DFT results

At the DFT (PBEsol) level, the CoAu8(100) surface (space group I4/mmm, tetragonal) (8.7 Å thick layer) (remark: not the ground state) shows a workfunction of 5.09 eV.